(benzene)(1,3-cyclohexadiene)ruthenium adsorbed on bare Ru(0001), molecular adsorption, coverage 0.99 nm⁻² by r²SCAN+rVV10 (remark: partly dissociated, with a bond stretched by over 18%; at best metastable, as a reacted form is lower in r2SCAN+rVV10) → adsorbate charge state from Bader charge analysis (net charge, electron gain negative) -0.58 e, change in work function on adsorption (ΔΦ) -1.56 eV
MoO2Br2* on H-precovered Mo(321), 10.8 H nm⁻², simulation cell of 1.11 nm² in the surface plane by rev-vdW-DF2 (remark: it may split as it lands; a ligand has nearly left the adsorbed molecule) → sum of net atomic Bader charges over the adsorbate -2.11 e, ΔΦ_ads -0.10 eV, highest harmonic vibrational frequency of the adsorbate 509 1/cm